Crystal; Space group; System; Method; Remark; Result
monoclinic HfO2; No. 14; C at the O position, charge +4, on the O site with 3 Hf at 2.04 to 2.14 Å, atom: O with 1 C at 1.31 Å and 3 Hf at 2.22 to 2.59 Å, 1.3 Å from the defect; PBEsol ΔSCF on r2SCAN geometries; such values missed their lab check; "ΔEB(O 1s) relative to the same site in the perfect lattice 3.87 eV; O 1s core-level shift with respect to the site-averaged pristine bulk value 3.63 eV"
a-InGaZnO (In:Ga:Zn = 3:1:2); -; "O atom (neighbours Ga at 1.86 Å (which has 5 O), Zn at 1.96 Å (4 O), In at 2.08 Å (6 O); 2.16 Å from the defect) at an O vacancy (charge +2; the missing O was bonded to 2 In and 1 Ga; nearest metals In at 2.2 Å, In at 2.5 Å, Ga at 3.0 Å, Ga at 3.1 Å and In at 3.3 Å)"; LAK ΔSCF on r2SCAN geometries; "not checked against measurements; a learned potential made the glass; includes a lasting rearrangement of the glass; without the cell's charged background, about 0.2 eV higher per unit of positive charge"; core-electron binding energy shift ΔCEBE of O 1s from the O mean in the defect-free film 0.05 eV
amorphous InGaZnO4 of low density (4.75 g/cm³); -; "O atom (of a hydroxyl; neighbours Ga at 1.85 Å (which has 4 O), Zn at 1.93 Å (4 O); H at 1.014 Å; 1.01 Å from the defect) at interstitial H (charge -1; as a hydroxyl; nearest metals Ga at 2.3 Å, Zn at 2.5 Å, Ga at 2.7 Å, Ga at 2.8 Å and Zn at 3.0 Å)"; LAK ΔSCF on r2SCAN geometries; "a learned potential made the glass; it may ionize in a larger cell; metals trap two of the electrons, and in HSE06 such forms are almost never as stable as charge +1; includes a lasting rearrangement of the glass; without the cell's charged background, about 0.2 eV higher per unit of positive charge"; core-electron binding energy shift ΔCEBE of O 1s from the O mean in the defect-free film 1.10 eV
amorphous In-Ga-Zn oxide (In:Ga:Zn = 2:1:1); -; "O atom (neighbours Ga at 1.84 Å (which has 4 O), In at 2.10 Å (4 O), In at 2.20 Å (5 O); 2.59 Å from the defect) at an O vacancy holding one H (charge -1; as H on metal; the missing O was bonded to 2 In and 2 Zn; nearest metals Zn at 1.5 Å, Zn at 2.1 Å, In at 2.5 Å, In at 2.5 Å and In at 2.9 Å)"; LAK ΔSCF on r2SCAN geometries; "not checked against measurements; a learned potential made the glass; it may ionize in a larger cell; metals trap two of the electrons, and in HSE06 such forms are almost never as stable as charge +1; includes a lasting rearrangement of the glass; without the cell's charged background, about 0.2 eV higher per unit of positive charge"; core-electron binding energy shift ΔCEBE of O 1s from the O mean in the defect-free film 0.55 eV
amorphous In-Ga-O with In:Ga = 3:1; -; O atom (neighbours Ga at 1.90 Å (which has 5 O), In at 2.10 Å (5 O), In at 2.20 Å (6 O), In at 2.32 Å (6 O)), defect-free quenched configuration #3; HSE06 ΔSCF on r2SCAN geometries; "not checked against measurements; a learned potential made the glass"; core-electron binding energy shift ΔCEBE of O 1s from the O mean in the defect-free film 0.32 eV
a-InGaZnO (In:Ga:Zn = 2:2:1); -; "O atom (neighbours In at 2.06 Å (which has 5 O), In at 2.07 Å (5 O), In at 2.09 Å (5 O); 2.73 Å from the defect) at interstitial H (charge -1; as H on metal; nearest metals Zn at 1.6 Å, In at 2.3 Å, In at 2.6 Å, Ga at 3.4 Å and In at 3.6 Å)"; HSE06 ΔSCF on r2SCAN geometries; "not checked against measurements; a learned potential made the glass; usually not the lowest form at this charge; without the cell's charged background, about 0.2 eV higher per unit of positive charge"; core-electron binding energy shift ΔCEBE of O 1s from the O mean in the defect-free film -0.23 eV
α-cristobalite SiO2(101) with OSiMe3 and OH coverages of 2.4 and 2.4 nm⁻²; -; "O atom (in C5H10O2; bonded to H and C; accepting an H bond from O) of reacted tBuCOOH (turned into C6H13O2 (with CH3 from the slab, on Si)), surface coverage 0.61 nm⁻²"; PBEsol ΔSCF on r2SCAN+rVV10 geometries; "not checked against measurements; one of several forms of this termination; other products may be lower"; core-level O 1s binding-energy shift (relative to O bonded to H and C in gaseous tBuCOOH) -1.87 eV
a-InGaZnO (In:Ga:Zn = 4:2:3); -; "O atom (neighbours Zn at 1.98 Å (which has 4 O), Zn at 2.03 Å (4 O), In at 2.15 Å (5 O), In at 2.28 Å (4 O); 2.82 Å from the defect) at an O vacancy (charge 0; the missing O was bonded to 2 In and 2 Zn; nearest metals In at 2.1 Å, Zn at 2.1 Å, Zn at 2.6 Å, In at 3.2 Å and In at 3.5 Å)"; HSE06 ΔSCF on r2SCAN geometries; "not checked against measurements; a learned potential made the glass; it may ionize in a larger cell; includes a lasting rearrangement of the glass"; core-electron binding energy shift ΔCEBE of O 1s from the O mean in the defect-free film -0.22 eV
HfZrO4; Pc; Al on Zr's site next to a vacancy of O, polar orthorhombic phase, Hf and Zr in alternate (001) planes, charge -1, on the O site with 2 Hf at 2.12 to 2.24 Å and 2 Zr at 2.15 to 2.26 Å, atom: O with 1 Al at 1.94 Å, 2 Hf at 2.05 to 2.24 Å and 1 Zr at 2.59 Å, 1.9 Å from the defect; r2SCAN ΔSCF; such values missed their lab check; "ΔEB(O 1s) relative to the same site in the perfect lattice -0.52 eV; O 1s core-level shift with respect to the site-averaged pristine bulk value -0.31 eV; initial-state contribution to the O 1s core-level shift relative to the same site in the perfect crystal -0.56 eV; core-hole screening component of the oxygen 1s XPS chemical shift vs. the same crystallographic site in the defect-free crystal 0.04 eV"
hydroxylated MgO(111) surface with 13.1 bridging OH groups per nm²; -; "O atom (in C2F3O2; bonded to C; accepting 2 H bonds from O) of the adsorbed product of the step OH* + CF3COOH → O2CCF3* + H2O, surface coverage 1.09 nm⁻²"; HSE06 ΔSCF on r2SCAN+rVV10 geometries; "not checked against measurements; the product may have lower forms; less sure, as electrons probably drifted into a level that the hole pulls down"; ΔBE(O 1s) vs. O bonded to C in CF3COOH(g) -4.11 eV
bare (010) surface of NiSi (space group Pnma, b < a and b < c); -; "O atom (in C2H3O; bonded to C, and to Si of the surface) of reacted acetic acid (split into C2H3O (on Ni and Si) and OH (on Si)), surface coverage 0.89 nm⁻²"; RPBE ΔSCF on r2SCAN+rVV10 geometries; "not checked against measurements; the thin slab distorts; the surface is metastable, as it has a lower form; other products may be lower"; O 1s core-electron binding energy shift (ΔCEBE) relative to O bound to C in an isolated AcOH molecule once the adsorbate-free substrate's work function is added -2.27 eV
SiO2/Si(001) (model 3); -; "O atom (bonded to 2 Si at 1.63 to 1.64 Å with an angle of 132°; 2.5 Å from the defect's centre; 2.8 Å into the amorphous SiO2 from the interface) at an O vacancy (charge 0; 2.7 Å into the amorphous SiO2 from the interface) in a stack"; PBEsol ΔSCF on HSE06 geometries; "atoms' shifts narrowly missed their lab check; one small model of the interface"; "O 1s binding energy shift with respect to the same atom without the defect -0.31 eV; initial-state component of the O 1s CLS vs. the same atom in the defect-free cell -0.06 eV; final-state term of ΔEB(O 1s) relative to the same atom in the defect-free model -0.25 eV"
a-InGaZnO (In:Ga:Zn = 1:1:2); -; O atom (neighbours Ga at 1.89 Å (which has 5 O), Zn at 1.97 Å (4 O), Zn at 2.08 Å (5 O), In at 2.18 Å (5 O)), defect-free quenched configuration #4; r2SCAN ΔSCF; "not checked against measurements; a learned potential made the glass"; core-electron binding energy shift ΔCEBE of O 1s from the O mean in the defect-free film -0.59 eV
a-InGaZnO (In:Ga:Zn = 1:3:2); -; "O atom (of a hydroxyl; neighbours Ga at 1.84 Å (which has 4 O), Zn at 2.15 Å (4 O), In at 2.64 Å (5 O); H at 0.994 Å; 0.99 Å from the defect) at interstitial H (charge -1; as a hydroxyl; nearest metals Ga at 2.3 Å, Zn at 2.6 Å, Ga at 2.7 Å, Zn at 2.9 Å and Zn at 3.3 Å)"; HSE06 ΔSCF on r2SCAN geometries; "a learned potential made the glass; metals trap two of the electrons, and in HSE06 such forms are almost never as stable as charge +1; without the cell's charged background, about 0.2 eV higher per unit of positive charge"; core-electron binding energy shift ΔCEBE of O 1s from the O mean in the defect-free film 0.40 eV
amorphous Al2O3 on amorphous InGaZn4O7; -; "O atom (bonded to 1 Si at 1.65 Å and 2 Zn at 2.05 to 2.09 Å; bonded to the added Si; 1.5 Å into the amorphous InGaZn4O7 from the interface) at Si on Zn's site with added H (charge +3; 2.3 Å into the amorphous InGaZn4O7 from the interface) in a stack"; PBEsol ΔSCF on HSE06 geometries; "atoms' shifts narrowly missed their lab check; one small model of the interface; includes a wider rearrangement of the stack"; "O 1s binding energy shift with respect to the same atom without the defect 1.76 eV; initial-state component of the O 1s CLS vs. the same atom in the defect-free cell 1.31 eV; final-state term of ΔEB(O 1s) relative to the same atom in the defect-free model 0.45 eV"
a-InGaZnO (In:Ga:Zn = 1:1:4); -; "O atom (neighbours Zn at 1.98 Å (which has 4 O), Zn at 1.99 Å (4 O), In at 2.19 Å (5 O), In at 2.40 Å (6 O); 2.53 Å from the defect) at interstitial H (charge -1; as H on metal; nearest metals In at 1.8 Å, In at 2.0 Å, Zn at 3.0 Å, Zn at 3.0 Å and Zn at 3.2 Å)"; LAK ΔSCF on r2SCAN geometries; "not checked against measurements; a learned potential made the glass; usually not the lowest form at this charge; includes a lasting rearrangement of the glass; without the cell's charged background, about 0.2 eV higher per unit of positive charge"; core-electron binding energy shift ΔCEBE of O 1s from the O mean in the defect-free film -0.76 eV
a-HfO2/a-SiO2 stack; -; "O atom (bonded to 1 Si at 1.62 Å and 2 Hf at 2.13 to 2.32 Å; 2.4 Å from the defect's centre; 1.0 Å into the amorphous HfO2 from the interface) at an O vacancy (charge 0; 2.7 Å into the amorphous HfO2 from the interface) in a stack"; HSE06 ΔSCF; "atoms' shifts narrowly missed their lab check; one small model of the interface"; O 1s binding energy shift with respect to the same atom without the defect -0.07 eV
diamond (C); -; substitutional Sn atom neighboring a substitutional O atom, charge 0, atom: O with 2 C at 1.40 Å and 1 Sn at 1.88 Å, part of the defect; r2SCAN ΔSCF; such values missed their lab check; "ΔEB(O 1s) relative to O_i (q = 0) 0.93 eV; initial-state term of ΔEB(O 1s) (reference: interstitial O, defect charge 0) 1.61 eV; core-hole screening contribution to the O 1s binding-energy shift with respect to the oxygen interstitial with charge 0 -0.68 eV"
clean (110) surface of molybdenum; -; O atom (bonded to C, and to Mo of the surface) of intact adsorbed tricarbonyl(1,3-cyclohexadiene)ruthenium, surface coverage 0.89 nm⁻²; r2SCAN ΔSCF on r2SCAN+rVV10 geometries; not checked against measurements; "core-level O 1s binding-energy shift (relative to O bonded to C in gaseous Ru(chd)(CO)3, after adding the adsorbate-free surface's work function) -3.84 eV; initial-state part of the O 1s shift (relative to O bonded to C in gaseous Ru(chd)(CO)3, after adding the adsorbate-free surface's work function) -0.72 eV; final-state (screening) part of the O 1s shift (relative to O bonded to C in gaseous Ru(chd)(CO)3, after adding the adsorbate-free surface's work function) -3.12 eV"
TiN(001)/a-HfO2/TiN(001) MIM structure; -; "O atom (bonded to 4 Hf at 2.16 to 2.37 Å; 4.4 Å into the amorphous HfO2 from the electrode's outer plane) in a stack"; r2SCAN ΔSCF; "atoms' shifts narrowly missed their lab check; one small model of the interface; the stack has a lower, rebuilt form; the shift's zero is unsure by a few tenths of an eV"; ΔBE(O 1s) vs. the mean in amorphous HfO2 at 3–5.5 Å from the metal 0.40 eV
nitrided 4H-SiC/SiO2 stack with (0001) and (000-1) interfaces; -; "O atom (bonded to 2 Si at 1.66 Å with an angle of 118°; 2.6 Å from the defect's centre; 0.9 Å into the amorphous SiO2 from the interface at the Si face (0001) of 4H-SiC) at an O vacancy (charge 0; 0.9 Å into the amorphous SiO2 from the interface at the Si face (0001) of 4H-SiC) in a stack"; HSE06 ΔSCF; "atoms' shifts narrowly missed their lab check; one small model of the interface"; O 1s binding energy shift with respect to the same atom without the defect -0.27 eV
a-HfO2/a-InGaZnO4 stack; -; "O atom (bonded to 2 Zn at 1.87 to 1.96 Å and 1 In at 2.07 Å; 1.7 Å from the defect's centre; at the interface) at interstitial H (charge +1; 1.7 Å into the amorphous HfO2 from the interface) in a stack"; PBEsol ΔSCF on HSE06 geometries; "atoms' shifts narrowly missed their lab check; one small model of the interface"; "O 1s core-level shift with respect to the mean binding energy in the interior of a-InGaZnO4 without the defect -0.29 eV; initial-state term of the O 1s XPS chemical shift, measured from the mean peak position within the amorphous InGaZnO4 layer of the model without the defect -0.28 eV; O 1s final-state shift, referenced to the mean peak position in the interior of the pristine amorphous InGaZnO4 -0.01 eV"
amorphous Ga-Zn oxide (Ga:Zn = 2:1); -; "O atom (neighbours Ga at 1.90 Å (which has 4 O), Ga at 1.92 Å (4 O), Zn at 2.02 Å (4 O), Zn at 2.23 Å (5 O); 2.69 Å from the defect) at an O vacancy holding one H (charge +1; as H on metal; the missing O was bonded to 2 Ga and 1 Zn; nearest metals Ga at 1.8 Å, Zn at 2.2 Å, Ga at 2.8 Å, Ga at 3.1 Å and Ga at 3.3 Å)"; LAK ΔSCF on r2SCAN geometries; "not checked against measurements; a learned potential made the glass; without the cell's charged background, about 0.2 eV higher per unit of positive charge"; core-electron binding energy shift ΔCEBE of O 1s from the O mean in the defect-free film 0.75 eV
β-Si3N4(0001) surface with 6.0 NH2 and 6.0 NH groups per nm²; -; "O atom (bonded to C and Hf; accepting an H bond from N; one of 4 alike) of intact adsorbed Hf(OMe)4, surface coverage 0.67 nm⁻²"; PBEsol ΔSCF on r2SCAN+rVV10 geometries; not checked against measurements; O 1s CLS vs. the central O of C–O–Hf in gaseous Hf(OMe)4 -1.64 eV